Computed values

[RPBE on rescaled rev-vdW-DF2 geometries] substitutional Zr at the Ta site 4.2 Å below the Si-terminated TaSi2(10-12) surface (remark: the same calculation in rev-vdW-DF2 missed its lab check on pure metals): reaction energy ΔE for host + Zr(s) → Zr-substituted host + Ta(s) = -0.04 eV
[DFT-r2SCAN] amorphous Ga2O3, Ga atom (bonded to 4 O; 2.42 Å from the defect) at interstitial H (charge -1; as a hydroxyl; nearest metals Ga at 2.4 Å, Ga at 2.4 Å, Ga at 2.5 Å, Ga at 3.0 Å and Ga at 3.2 Å) (remark: not checked against measurements; a learned potential made the glass; metals trap two of the electrons; without the cell's charged background, about 0.2 eV higher per unit of positive charge; with the core hole its sign may differ): ΔEB(Ga 1s, initial state) with respect to the pristine-film Ga average = -0.32 eV, initial-state contribution to the Ga 1s binding energy shift, referenced to the same atom with no defect present = -0.20 eV